| crystal | functional | remark | surface reaction energy ΔE, each adsorbate in its own cell [eV] |
|---|---|---|---|
| HCOOH* → COOH* + H* on Ru(0001) | r2SCAN+rVV10//rev-vdW-DF2 | not checked against measurements | -0.86 |